Relaxed structures from a DFT study of these cases:
- a C dangling bond (backed by three Si) with Al in place of the C near the interface of SiO2 on the polar faces of 4H-SiC
- a C dangling bond (backed by three Si) near the interface of SiO2 on the polar faces of 4H-SiC

They can include metastable forms and reference structures, such as a clean host or a free molecule. Learned potentials proposed many of the starting structures, and made any amorphous part.

A periodic cell (AlC90H7O63Si120, charge +4), relaxed in r2SCAN:
281
Lattice="11.0972 0 0 -0.4268 11.089 0 -0.8096 0.6209 25.9901" pbc="T T T"
C 4.03 4.653 0.504
C 4.891 1.661 0.636
C 3.131 7.68 0.602
C 0.967 5.26 0.704
C 6.128 6.902 0.688
C 8.264 9.062 0.705
C 2.253 10.677 0.714
C 10.828 0.162 0.8
C 7.917 1.062 0.755
C 9.992 3.075 0.819
C 7.026 3.925 0.772
C 9.161 6.103 0.829
C 0.162 8.305 0.788
C 5.265 9.853 0.764
Si 2.726 5.894 1.179
Si 3.713 2.967 1.312
Si 5.74 5.175 1.321
Si 4.845 8.122 1.342
Si 1.857 8.86 1.347
Si 6.996 10.339 1.295
Si 6.579 2.22 1.381
Si 8.711 4.377 1.445
Si 7.826 7.353 1.378
Si 9.959 9.496 1.422
Si 4.012 11.077 1.377
Si 1.415 0.755 1.456
Si 0.589 3.562 1.451
Si -0.241 6.587 1.458
Si 9.571 1.401 1.551
C 2.728 5.874 3.112
C 6.571 2.181 3.24
C 3.587 2.924 3.166
C 5.71 5.142 3.195
C 7.853 7.349 3.24
C 4.853 8.103 3.21
C 1.883 8.848 3.215
C 7.01 10.338 3.191
C 4.005 11.066 3.233
C 1.446 0.713 3.285
C 0.605 3.624 3.284
C 8.716 4.385 3.284
C -0.238 6.595 3.29
C 9.982 9.549 3.268
C 9.579 1.414 3.353
Si 4.429 6.375 3.842
Si 6.149 0.452 3.883
Si 3.171 1.199 3.897
Si 8.275 2.663 3.931
Si 5.307 3.424 3.874
Si 2.321 4.17 3.856
Si 10.423 4.878 3.925
Si 7.419 5.63 3.889
Si 1.479 7.106 3.867
Si 9.56 7.826 3.916
Si 6.567 8.596 3.862
Si 3.587 9.333 3.884
Si 0.598 10.046 3.908
Si 8.699 10.771 3.931
Si 0.181 1.922 3.978
C 5.296 3.405 5.749
C 2.33 4.151 5.74
C 4.439 6.368 5.728
C 1.482 7.101 5.745
C 6.575 8.589 5.742
C 6.154 0.44 5.756
C 3.17 1.198 5.77
C 0.184 1.921 5.819
C 8.281 2.654 5.786
C 10.432 4.872 5.781
C 7.428 5.62 5.757
C 9.572 7.83 5.777
C 3.593 9.329 5.76
C 0.609 10.056 5.78
C 8.709 10.777 5.79
Si 1.469 0.691 6.438
Si 9.562 1.415 6.424
Si 6.571 2.158 6.406
Si 3.599 2.918 6.416
Si 0.628 3.654 6.416
Si 8.714 4.385 6.404
Si 5.716 5.139 6.387
Si 2.751 5.872 6.406
Si -0.226 6.604 6.398
Si 7.852 7.352 6.391
Si 4.871 8.091 6.394
Si 1.897 8.822 6.414
Si 9.997 9.554 6.427
Si 7 10.299 6.423
Si 4.025 11.047 6.418
C 1.473 0.691 8.307
C 9.569 1.411 8.277
C 6.573 2.147 8.271
C 3.606 2.907 8.296
C 0.639 3.65 8.275
C 8.725 4.378 8.262
C 5.719 5.132 8.254
C 2.752 5.864 8.288
C -0.217 6.603 8.258
C 7.856 7.354 8.25
C 4.88 8.084 8.274
C 1.901 8.818 8.288
C 10.007 9.556 8.294
C 7.008 10.3 8.298
C 4.028 11.041 8.296
Si 7.868 0.937 8.943
Si 10.034 3.126 8.878
Si 6.987 3.878 8.861
Si 4.028 4.63 8.94
Si 1.048 5.368 8.936
Si 9.158 6.135 8.851
Si 6.159 6.852 8.912
Si 3.184 7.587 8.938
Si 0.193 8.322 8.927
Si 8.292 9.066 8.928
Si 5.304 9.803 8.944
Si 2.327 10.542 8.94
Si -0.669 11.285 8.937
Si 4.877 1.672 8.962
Si 1.904 2.421 8.952
C 10.052 3.111 10.73
C 6.985 3.864 10.704
C 9.163 6.135 10.692
C 7.879 0.938 10.842
C 1.908 2.425 10.847
C 4.038 4.626 10.837
C 1.052 5.359 10.836
C 6.167 6.845 10.8
C 3.194 7.584 10.834
C 0.195 8.312 10.808
C 8.299 9.06 10.812
C 5.311 9.799 10.838
C 2.328 10.54 10.819
C -0.667 11.29 10.82
C 4.881 1.666 10.878
Si 8.733 4.37 11.128
Si 1.474 0.69 11.435
Si 5.773 5.108 11.411
Si -0.256 6.576 11.421
Si 7.884 7.314 11.412
Si 1.899 8.814 11.442
Si 10.016 9.558 11.423
Si 9.588 1.441 11.479
Si 6.607 2.178 11.471
Si 3.604 2.916 11.516
Si 0.605 3.637 11.481
Si 2.766 5.861 11.474
Si 4.904 8.075 11.482
Si 7.025 10.291 11.459
Si 4.024 11.014 11.495
C 8.744 4.35 12.85
C 1.485 0.688 13.292
C 5.821 5.089 13.291
C -0.278 6.544 13.318
C 7.908 7.282 13.306
C 1.888 8.807 13.315
C 10.025 9.569 13.292
C 7.034 10.284 13.342
C 6.627 2.182 13.403
C 0.572 3.637 13.434
C 2.79 5.871 13.377
C 4.928 8.065 13.422
C 4.03 10.993 13.413
C 9.591 1.464 13.457
C 3.592 2.931 13.47
Si 7.642 5.451 13.821
Si 8.362 2.89 13.905
Si 10.202 4.806 13.876
Si 4.56 6.309 13.936
Si 1.427 7.083 13.917
Si 9.605 7.823 13.869
Si 0.629 10.052 13.91
Si 6.184 0.427 13.964
Si 3.176 1.16 13.974
Si 0.233 1.884 14.016
Si 5.355 3.418 13.975
Si 2.261 4.201 14.044
Si 6.67 8.535 13.984
Si 3.57 9.23 14.04
Si 8.738 10.788 13.954
C 8.723 4.421 15.172
H 1.265 7.156 15.365
O 9.553 7.952 15.504
O 6.109 0.378 15.587
O 2.985 1.048 15.613
O 5.519 3.615 15.616
O 4.796 6.17 15.574
O 6.998 8.571 15.624
O 0.699 10.213 15.562
O 8.742 10.533 15.595
O 0.442 1.659 15.687
O 2.038 4.469 15.674
O 3.366 8.967 15.669
Si 8.5 9.014 16.141
Si 1.565 0.551 16.227
H 8.706 4.47 16.256
Si 5.215 4.918 16.519
H 10.445 1.616 17.028
Si 6.26 0.654 17.14
Si 2.453 5.157 17.072
O 2.456 6.763 17.106
Si 3.128 8.242 17.102
O 7.454 1.721 17.38
O 3.922 4.594 17.451
O 4.916 1.34 17.747
O 6.314 5.27 17.66
O 8.776 8.94 17.721
O 4.588 8.123 17.787
O 1.262 11.511 17.84
O 10.066 1.46 17.916
O 6.154 10.342 17.902
O 2.168 9.101 18.095
Si 8.677 2.113 18.32
O 1.561 4.6 18.329
O 8.809 3.731 18.458
Si 5.625 8.994 18.637
O 9.005 6.41 18.667
Si 8.426 7.918 18.903
Si 1.54 10.326 18.921
Si 4.643 2.136 19.117
O 6.824 7.997 19.084
O 3.071 2.513 19.237
Si 5.885 4.995 19.229
O 5.542 3.424 19.386
Si 8.677 5.022 19.404
Si 1.987 3.629 19.528
O 0.117 10.013 19.646
O 8.356 1.556 19.84
H 4.84 5.865 19.76
O 0.589 2.887 19.996
O 4.889 9.49 19.987
O 7.246 5.166 20.116
O 2.541 10.674 20.189
O 5.056 1.116 20.306
O 9.151 8.424 20.256
Si 4.107 10.716 20.647
O 9.734 4.699 20.661
Si -0.921 9.537 20.759
O 2.446 4.446 20.903
Si -0.482 3.451 21.004
Si 8.709 0.953 21.249
O 9.251 10.773 21.337
O 9.914 2.149 21.807
O 0.931 6.385 21.784
O -0.098 8.905 22.02
O 7.425 0.92 22.225
Si 1.711 5.049 22.181
O 4.573 10.622 22.218
O 0.469 3.777 22.461
Si 0.227 7.512 22.736
Si 5.639 11.504 23.045
Al -0.054 2.237 23.235
O 9.934 6.802 23.208
O 2.443 5.238 23.578
O 5.194 1.53 23.809
O 1.257 7.767 23.965
O 8.779 4.499 24.097
O 0.374 0.694 24.158
O 4.929 6.142 24.249
O 2.077 10.143 24.25
O 2.605 1.73 24.304
O 4.327 3.759 24.282
O 6.66 8.294 24.271
O 3.942 8.432 24.292
O 6.232 10.725 24.319
O 9.699 2.157 24.379
O 8.763 10.416 24.354
Si 9.528 5.935 24.491
Si 3.686 5.172 24.639
Si 4.13 2.258 24.741
Si 2.398 8.613 24.743
Si 5.267 7.624 24.815
Si 7.317 9.683 24.858
Si 1.49 11.464 24.889
Si 9.53 11.668 25.011
Si 8.644 3.26 25.14
O 7.423 2.15 25.333
O -0.149 5.66 25.275
O 8.487 6.799 25.365
H 6.241 4.555 25.666
H -0.686 8.865 25.683
H 4.443 10.483 25.66

A periodic cell (AlC90H7O63Si120, charge +2), relaxed in r2SCAN:
281
Lattice="11.0972 0 0 -0.4268 11.089 0 -0.8096 0.6209 25.9901" pbc="T T T"
C 4.052 4.627 0.509
C 4.888 1.636 0.627
C 3.153 7.638 0.625
C 10.837 0.11 0.748
C 7.929 1.035 0.724
C 0.995 5.221 0.687
C 6.143 6.857 0.686
C 8.265 9.02 0.693
C 2.285 10.624 0.75
C 10.035 3.007 0.753
C 7.041 3.882 0.761
C 9.178 6.057 0.805
C 0.182 8.264 0.785
C 5.281 9.817 0.771
Si 2.756 5.866 1.178
Si 3.673 2.916 1.277
Si 5.763 5.132 1.314
Si 4.866 8.087 1.338
Si 1.873 8.836 1.35
Si 7.015 10.309 1.271
Si 6.585 2.179 1.358
Si 0.675 3.43 1.353
Si 8.756 4.303 1.387
Si -0.224 6.55 1.421
Si 7.844 7.318 1.354
Si 9.976 9.478 1.376
Si 4.015 11.04 1.369
Si 1.408 0.677 1.455
Si 9.608 1.343 1.494
C 2.745 5.833 3.112
C 6.583 2.143 3.228
C 3.6 2.886 3.155
C 0.629 3.581 3.23
C 8.738 4.341 3.246
C 5.727 5.102 3.192
C 7.869 7.308 3.225
C 4.872 8.065 3.211
C 1.897 8.803 3.225
C 9.995 9.508 3.249
C 7.025 10.303 3.183
C 4.025 11.031 3.236
C 1.455 0.651 3.298
C 9.595 1.376 3.32
C -0.218 6.551 3.264
Si 2.328 4.123 3.833
Si 4.447 6.337 3.83
Si 6.587 8.562 3.843
Si 6.164 0.417 3.868
Si 3.177 1.158 3.88
Si 0.196 1.884 3.942
Si 8.294 2.621 3.894
Si 5.314 3.382 3.852
Si 10.448 4.825 3.879
Si 7.442 5.585 3.861
Si 1.493 7.066 3.852
Si 9.578 7.789 3.885
Si 3.601 9.299 3.874
Si 0.607 10.003 3.901
Si 8.718 10.737 3.903
C 5.305 3.372 5.739
C 2.339 4.117 5.729
C 7.441 5.585 5.74
C 4.45 6.335 5.723
C 1.491 7.065 5.738
C 6.587 8.556 5.733
C 6.166 0.408 5.751
C 3.18 1.166 5.764
C 0.193 1.891 5.8
C 8.292 2.622 5.765
C 10.444 4.836 5.754
C 9.584 7.795 5.76
C 3.603 9.297 5.758
C 0.616 10.017 5.781
C 8.721 10.745 5.776
Si 1.475 0.659 6.418
Si 9.572 1.386 6.4
Si 6.582 2.128 6.387
Si 3.608 2.886 6.4
Si 0.635 3.621 6.394
Si 8.727 4.351 6.379
Si 5.728 5.105 6.369
Si 2.76 5.838 6.391
Si -0.218 6.567 6.376
Si 7.863 7.318 6.37
Si 4.882 8.06 6.381
Si 1.905 8.788 6.402
Si 10.005 9.52 6.411
Si 7.012 10.269 6.406
Si 4.035 11.017 6.404
C 8.732 4.352 8.248
C 5.726 5.106 8.244
C -0.213 6.575 8.246
C 7.862 7.327 8.239
C 1.477 0.665 8.297
C 9.574 1.386 8.263
C 6.579 2.122 8.262
C 3.612 2.881 8.288
C 0.644 3.624 8.262
C 2.758 5.837 8.281
C 4.886 8.058 8.268
C 1.906 8.79 8.284
C 10.009 9.528 8.286
C 7.013 10.274 8.29
C 4.033 11.015 8.291
Si 6.993 3.854 8.848
Si 9.162 6.109 8.838
Si 7.872 0.913 8.929
Si 1.908 2.397 8.938
Si 10.038 3.102 8.863
Si 4.033 4.605 8.929
Si 1.052 5.342 8.924
Si 6.164 6.827 8.9
Si 3.188 7.561 8.93
Si 0.197 8.295 8.914
Si 8.295 9.04 8.917
Si 5.308 9.778 8.935
Si 2.33 10.517 8.929
Si -0.666 11.26 8.922
Si 4.882 1.648 8.951
C 10.052 3.093 10.72
C 6.986 3.846 10.696
C 9.163 6.117 10.684
C 7.878 0.92 10.834
C 1.908 2.407 10.839
C 4.039 4.607 10.832
C 1.052 5.341 10.829
C 6.167 6.827 10.794
C 3.194 7.564 10.831
C 0.194 8.292 10.8
C 8.296 9.042 10.808
C 5.31 9.78 10.835
C 2.327 10.521 10.813
C -0.668 11.271 10.809
C 4.881 1.648 10.874
Si 8.733 4.353 11.12
Si 1.473 0.672 11.426
Si 5.772 5.09 11.407
Si -0.257 6.559 11.415
Si 7.883 7.297 11.407
Si 1.897 8.796 11.435
Si 10.014 9.54 11.414
Si 9.588 1.424 11.467
Si 6.607 2.162 11.465
Si 3.602 2.899 11.513
Si 0.605 3.62 11.473
Si 2.766 5.841 11.471
Si 4.903 8.057 11.48
Si 7.021 10.277 11.457
Si 4.023 10.995 11.493
C 8.741 4.338 12.843
C 1.479 0.676 13.283
C 5.817 5.079 13.288
C -0.283 6.533 13.317
C 7.903 7.27 13.304
C 1.88 8.794 13.309
C 10.019 9.558 13.283
C 7.023 10.279 13.344
C 9.586 1.453 13.443
C 6.622 2.176 13.396
C 0.568 3.625 13.427
C 2.786 5.857 13.377
C 4.922 8.052 13.424
C 4.023 10.979 13.415
C 3.586 2.919 13.473
Si 7.638 5.438 13.819
Si 8.357 2.878 13.899
Si 10.197 4.793 13.872
Si 4.557 6.296 13.944
Si 1.423 7.071 13.916
Si 9.598 7.815 13.87
Si 0.621 10.043 13.906
Si 8.732 10.78 13.945
Si 6.173 0.428 13.979
Si 3.168 1.147 13.975
Si 0.227 1.873 14.01
Si 5.35 3.41 13.979
Si 6.665 8.527 13.986
Si 3.559 9.215 14.046
Si 2.252 4.192 14.056
C 8.721 4.405 15.168
H 1.265 7.142 15.364
O 9.542 7.953 15.503
O 6.067 0.444 15.599
O 2.968 1.035 15.61
O 5.509 3.617 15.616
O 4.791 6.158 15.579
O 6.993 8.574 15.621
O 0.681 10.213 15.555
O 8.74 10.534 15.58
O 0.43 1.659 15.676
O 2.011 4.473 15.681
O 3.33 8.942 15.666
Si 8.494 9.022 16.146
Si 1.542 0.55 16.232
H 8.702 4.448 16.254
Si 5.195 4.908 16.541
H 10.417 1.716 17.122
Si 2.415 5.135 17.106
O 2.447 6.749 17.128
Si 3.088 8.247 17.123
Si 6.241 0.761 17.154
O 7.468 1.805 17.325
O 3.892 4.572 17.45
O 6.295 5.267 17.672
O 8.771 8.989 17.718
O 1.669 0.433 17.838
O 4.912 1.477 17.771
O 4.552 8.184 17.796
O 6.096 10.424 17.889
O 10.04 1.544 17.999
O 2.101 9.107 18.084
O 1.509 4.574 18.343
Si 8.623 2.174 18.388
O 8.779 3.795 18.551
Si 5.592 9.073 18.637
O 8.989 6.515 18.724
Si 8.404 8.018 18.945
Si 1.496 10.339 18.938
O 6.794 8.071 19.053
Si 4.596 2.221 19.173
O 3.024 2.599 19.332
Si 5.909 5.05 19.268
O 5.507 3.499 19.469
Si 8.727 5.111 19.488
Si 1.917 3.702 19.643
H 4.868 5.955 19.747
O 0.078 10.043 19.656
O 8.152 1.501 19.792
O 4.868 9.549 19.994
O 7.26 5.245 20.153
O 2.517 10.68 20.177
O 4.998 1.162 20.32
O 0.581 3.025 20.284
O 9.05 8.622 20.293
O 9.841 4.917 20.672
Si 4.071 10.761 20.67
Si 10.09 9.74 20.801
O 2.46 4.691 20.877
Si 8.656 1.19 21.279
Si -0.538 3.615 21.281
O 9.263 11.034 21.317
O 1.07 6.77 21.749
O 9.519 2.509 21.751
Si 1.685 5.34 22.104
O -0.235 9.09 22.087
O 7.354 0.95 22.231
O 4.518 10.657 22.234
O 0.422 4.279 22.568
Si 0.178 7.708 22.749
Si 5.62 11.518 23.06
O 9.95 6.823 23.154
O 2.383 5.405 23.605
O 5.217 1.565 23.835
O 8.829 4.462 24.081
O 1.124 7.916 24.052
O 4.124 3.706 24.198
O 2.61 1.599 24.322
O 9.709 2.017 24.28
O 5.03 6.013 24.272
O 3.901 8.19 24.259
O 6.654 8.246 24.265
O 8.706 10.355 24.331
O 6.157 10.66 24.312
O -0.018 11.272 24.305
Si 9.494 5.928 24.403
O 2.354 10.135 24.35
Al 0.833 4.048 24.508
Si 3.694 5.161 24.637
Si 4.067 2.202 24.725
Si 5.293 7.534 24.809
Si 2.419 8.584 24.774
Si 7.302 9.668 24.831
Si 1.472 11.352 24.894
Si 9.612 11.617 24.87
Si 8.754 3.102 25.033
O -0.105 5.673 25.18
O 7.405 2.143 25.318
O 8.524 6.79 25.34
H 6.253 4.49 25.656
H -0.646 8.859 25.679
H 4.445 10.45 25.668

A periodic cell (AlC90H7O63Si120, charge +3, net moment 1 μB), relaxed in r2SCAN:
281
Lattice="11.0972 0 0 -0.4268 11.089 0 -0.8096 0.6209 25.9901" pbc="T T T"
C 4.048 4.63 0.499
C 4.896 1.641 0.629
C 3.16 7.65 0.613
C 10.837 0.124 0.741
C 7.939 1.039 0.714
C 7.04 3.892 0.748
C 1.004 5.221 0.692
C 6.144 6.864 0.672
C 8.27 9.031 0.681
C 2.294 10.628 0.738
C 10.029 3.03 0.757
C 9.184 6.068 0.798
C 0.185 8.277 0.774
C 5.286 9.826 0.766
Si 2.765 5.882 1.176
Si 3.692 2.922 1.292
Si 5.769 5.143 1.311
Si 7.846 7.33 1.344
Si 4.872 8.098 1.336
Si 1.878 8.837 1.347
Si 7.019 10.317 1.271
Si 1.403 0.626 1.445
Si 6.594 2.185 1.352
Si 0.624 3.493 1.409
Si 8.747 4.322 1.388
Si -0.226 6.569 1.416
Si 9.973 9.485 1.373
Si 4.024 11.046 1.372
Si 9.606 1.356 1.498
C 2.745 5.843 3.102
C 6.588 2.152 3.219
C 3.6 2.897 3.155
C 8.737 4.354 3.242
C 5.727 5.111 3.182
C 7.872 7.317 3.213
C 4.875 8.074 3.204
C 1.9 8.814 3.216
C 9.997 9.52 3.24
C 7.028 10.312 3.177
C 4.027 11.04 3.232
C 1.458 0.676 3.275
C 9.595 1.387 3.318
C 0.626 3.594 3.251
C -0.213 6.561 3.256
Si 2.335 4.136 3.84
Si 4.45 6.348 3.829
Si 6.59 8.571 3.842
Si 6.168 0.426 3.868
Si 3.183 1.168 3.881
Si 0.191 1.891 3.949
Si 8.294 2.632 3.897
Si 5.321 3.39 3.853
Si 10.44 4.845 3.89
Si 7.442 5.598 3.861
Si 1.494 7.077 3.853
Si 9.578 7.8 3.883
Si 3.605 9.307 3.874
Si 0.607 10.011 3.896
Si 8.718 10.746 3.904
C 6.168 0.416 5.746
C 5.308 3.38 5.733
C 2.341 4.127 5.727
C 7.442 5.594 5.735
C 4.451 6.343 5.717
C 1.493 7.074 5.733
C 6.59 8.564 5.727
C 3.181 1.174 5.758
C 0.195 1.898 5.798
C 8.294 2.631 5.761
C 10.444 4.847 5.754
C 9.586 7.804 5.753
C 3.606 9.304 5.753
C 0.619 10.03 5.77
C 8.722 10.753 5.771
Si 1.478 0.668 6.421
Si 9.572 1.393 6.402
Si 6.584 2.135 6.389
Si 3.61 2.893 6.401
Si 0.636 3.63 6.396
Si 8.726 4.36 6.382
Si 5.729 5.113 6.37
Si 2.762 5.847 6.393
Si -0.216 6.578 6.378
Si 7.865 7.327 6.371
Si 4.885 8.068 6.381
Si 1.908 8.798 6.401
Si 10.006 9.529 6.409
Si 7.014 10.276 6.406
Si 4.037 11.024 6.405
C 8.732 4.359 8.245
C 5.727 5.112 8.24
C -0.211 6.582 8.243
C 7.864 7.333 8.235
C 1.479 0.671 8.294
C 9.575 1.392 8.26
C 6.581 2.128 8.258
C 3.613 2.888 8.284
C 0.645 3.63 8.259
C 2.76 5.843 8.277
C 4.887 8.064 8.264
C 1.907 8.797 8.278
C 10.011 9.535 8.28
C 7.014 10.28 8.285
C 4.035 11.022 8.287
Si 6.994 3.86 8.849
Si 9.163 6.115 8.838
Si 7.873 0.918 8.929
Si 1.91 2.403 8.938
Si 10.039 3.108 8.864
Si 4.035 4.611 8.93
Si 1.054 5.349 8.924
Si 6.166 6.832 8.9
Si 3.19 7.567 8.929
Si 0.198 8.301 8.913
Si 8.297 9.046 8.916
Si 5.31 9.784 8.934
Si 2.332 10.523 8.929
Si -0.665 11.266 8.922
Si 4.883 1.653 8.952
C 10.053 3.097 10.718
C 6.987 3.85 10.694
C 9.164 6.121 10.681
C 7.879 0.923 10.831
C 1.909 2.41 10.836
C 4.04 4.611 10.829
C 1.054 5.344 10.826
C 6.169 6.83 10.791
C 3.195 7.568 10.827
C 0.195 8.296 10.796
C 8.298 9.046 10.803
C 5.312 9.783 10.831
C 2.329 10.525 10.809
C -0.667 11.275 10.806
C 4.882 1.651 10.871
Si 8.734 4.356 11.12
Si 1.474 0.676 11.425
Si 5.774 5.094 11.407
Si -0.255 6.562 11.414
Si 7.884 7.3 11.406
Si 1.898 8.799 11.434
Si 10.016 9.543 11.413
Si 9.588 1.427 11.467
Si 6.608 2.165 11.464
Si 3.604 2.902 11.511
Si 0.605 3.623 11.472
Si 2.767 5.845 11.47
Si 4.904 8.06 11.48
Si 7.023 10.279 11.455
Si 4.024 10.998 11.491
C 8.741 4.34 12.842
C 1.48 0.678 13.28
C 5.818 5.08 13.287
C -0.282 6.535 13.313
C 7.904 7.272 13.301
C 1.881 8.795 13.306
C 10.02 9.559 13.28
C 7.025 10.279 13.341
C 9.587 1.454 13.441
C 6.623 2.176 13.394
C 0.569 3.627 13.423
C 2.787 5.858 13.374
C 4.923 8.053 13.422
C 4.024 10.98 13.41
C 3.588 2.921 13.468
Si 7.64 5.44 13.818
Si 8.358 2.88 13.898
Si 10.198 4.795 13.87
Si 4.557 6.297 13.944
Si 1.424 7.072 13.913
Si 9.6 7.816 13.867
Si 0.622 10.044 13.902
Si 8.734 10.781 13.944
Si 6.174 0.427 13.973
Si 3.17 1.148 13.972
Si 0.227 1.875 14.008
Si 5.351 3.41 13.977
Si 6.667 8.528 13.984
Si 3.56 9.215 14.043
Si 2.253 4.192 14.051
C 8.722 4.407 15.166
H 1.266 7.144 15.362
O 9.546 7.952 15.5
O 6.066 0.431 15.593
O 2.97 1.037 15.606
O 5.508 3.613 15.615
O 4.787 6.154 15.58
O 6.996 8.572 15.62
O 0.683 10.212 15.55
O 8.741 10.533 15.581
O 0.429 1.659 15.674
O 2.012 4.467 15.677
O 3.331 8.937 15.663
Si 8.497 9.02 16.143
Si 1.544 0.55 16.224
H 8.704 4.45 16.252
Si 5.192 4.902 16.54
Si 6.244 0.745 17.146
H 10.42 1.693 17.12
Si 2.415 5.129 17.1
O 2.442 6.741 17.131
Si 3.086 8.238 17.116
O 7.471 1.791 17.314
O 3.89 4.566 17.452
O 6.292 5.255 17.677
O 8.774 8.978 17.717
O 1.667 0.431 17.832
O 4.918 1.462 17.768
O 4.55 8.172 17.794
O 6.099 10.41 17.886
O 10.044 1.529 18.001
O 2.098 9.098 18.078
O 1.506 4.559 18.34
Si 8.622 2.152 18.378
O 8.781 3.771 18.562
Si 5.594 9.058 18.63
O 8.988 6.494 18.721
Si 8.405 8 18.937
Si 1.493 10.332 18.924
O 6.795 8.057 19.053
Si 4.599 2.203 19.167
O 3.02 2.565 19.321
Si 5.9 5.039 19.269
O 5.492 3.49 19.478
Si 8.717 5.095 19.483
Si 1.914 3.665 19.617
O 0.073 10.041 19.647
O 8.145 1.474 19.782
H 4.865 5.948 19.754
O 4.871 9.534 19.989
O 7.255 5.228 20.156
O 2.51 10.667 20.169
O 4.997 1.147 20.32
O 0.579 3.002 20.281
O 9.063 8.588 20.29
O 9.833 4.894 20.679
Si 4.064 10.743 20.654
Si 10.09 9.721 20.785
O 2.469 4.643 20.873
Si -0.568 3.57 21.25
Si 8.636 1.151 21.266
O 9.245 10.998 21.319
O 9.508 2.467 21.755
O 1.109 6.751 21.757
Si 1.681 5.304 22.069
O -0.216 9.078 22.074
O 7.338 0.931 22.229
O 4.496 10.637 22.226
O 0.41 4.24 22.565
Si 0.209 7.707 22.74
Si 5.596 11.497 23.045
O 9.994 6.805 23.151
O 2.31 5.272 23.648
O 5.186 1.535 23.836
O 1.159 7.904 24.045
O 8.811 4.467 24.069
O 4.162 3.711 24.209
O 4.998 6.047 24.233
O 3.92 8.241 24.25
O 2.567 1.668 24.348
O 9.801 2.092 24.316
O 6.68 8.243 24.267
O 2.353 10.166 24.331
O 8.689 10.414 24.317
O 6.134 10.645 24.304
O -0.019 11.279 24.296
Al 0.874 4.15 24.377
Si 9.497 5.917 24.382
Si 4.068 2.205 24.733
Si 3.718 5.157 24.654
Si 5.298 7.56 24.796
Si 2.435 8.616 24.765
Si 7.303 9.685 24.821
Si 1.467 11.375 24.884
Si 9.619 11.647 24.864
Si 8.759 3.119 25.038
O -0.092 5.559 25.16
O 7.438 2.126 25.3
O 8.584 6.806 25.338
H 6.26 4.501 25.643
H -0.644 8.874 25.668
H 4.452 10.462 25.664
